Calculated properties

With r2SCAN, we obtain for D022 TaPd3 (space group I4/mmm) a lattice constant a of 3.895 Å and a lattice constant c of 8.005 Å. When it is measured, a = 3.89 Å (TiAl3 type (DO22)).
Calculations on chalcopyrite CuGaTe2 (space group I-42d) (+2% biaxial strain in the (001) plane) with PBEsol yield a lattice constant a of 6.104 Å and a lattice constant c of 11.67 Å. Measurements on unstrained CuGaTe2 (chalcopyrite, I-42d) find a = 6.013, c = 11.92 Å.
With r2SCAN, we obtain for V(Zr)[0] in ScZr2Zn3 (space group P4/mmm) (supercell size: 24 atoms) a mean outward shift of the defect site's first shell of neighbours of -0.137 Å and a largest shift of a host atom of 0.284 Å.
With vdW-DF3-opt2, we obtain for Sb(Te) in Hg3Se2Te (space group Pmm2) (1/4 substitution) (remark: doubtful: it includes the strain energy of another functional's geometry) a substitution energy of 0.77 eV.
With HSE06, we obtain for the (10-10) surface plane of Sc3Rh4Cu (space group R-3m) (3.8 Å slab) a calculated band gap of 0.00 eV.
With PBEsol, we obtain for the (100) surface plane of CaPdBi (space group Pnma) (14.8 Å slab) a work function of 3.96 eV.
Calculations on P(N) (next to 1 Ge and 2 Si) in GeSiN2O (space group Pmm2) (1/16 substitution) with r²SCANh yield a calculated widest gap near the Fermi level of 4.522 eV and a calculated gap between filled and empty levels of 4.522 eV.
With rVV10, we obtain for TaMoReSe6 (space group Cm) a volume of 21.6 Å³ per atom.
With PBEsol, we obtain for HgAlBSnO6 (space group R3) (remark: doubtful: the cell and its end members may not have kept one structure) an energy of mixing from HgB2SnO6 and HgAl2SnO6 in the R-3 structure of 156.7 meV/atom.
Calculations on V(Br)[0] (site 2 of 3) in Sr4BiBr5 (space group C2/m) (supercell size: 30 atoms) with r²SCAN+D4 yield a net spin moment of the cell of 1 μB and a largest spin moment on one atom of 0.036 μB.
Calculations on V(Si)[0] (site 4 of 8) in SnGe5Si8 (space group Cm) (supercell size: 42 atoms) with TM (remark: doubtful: the moment doesn't fit the electron count, so bands are partly filled on this k-mesh) yield a net spin moment of the cell of 0.513 μB and a largest spin moment on one atom of 0.131 μB.
Calculations on V(Si)[0] (site 3 of 5) in Si5C (space group P2/m) (in the silicon-rich limit, using a cell of 24 atoms) with TM (remark: doubtful: it includes the strain energy of another functional's geometry) yield a formation energy of 1.45 eV.
With rMS-RPBEl, we obtain for a (100) surface slab of LaIrAl3 (thickness ~9 Å, Ga replacing the outermost Al atoms) a work function of 3.69 eV.
Calculations on S(Se) (next to 1 Mn and 3 Sb) in MnSb4Se7 (space group C2/m) (1/21 substitution) with PBEsol+SOC (remark: not the ground state) yield a net spin moment of the cell of 14.98 μB, a largest spin moment on one atom of 4.169 μB and a largest orbital moment on one atom, in size of 0.015 μB.
Calculations on Al(In) in CuInCl4 (space group I-4) (Al doping level: 20%) with r2SCAN yield a calculated widest gap near the Fermi level of 1.769 eV and a calculated gap between filled and empty levels of 1.629 eV.
With HSE06, we obtain for Pd4Pt2Ge3 (space group Amm2) a volume of 15.1 Å³ per atom.